First-principles data

LaPd₃RhHg (space group No. 160)
functional: LDA (VWN)
remark: doubtful: it includes the strain energy of another functional's geometry
energy of mixing from LaPd4Hg and LaRh4Hg in the F-43m structure: 25.21 meV/atom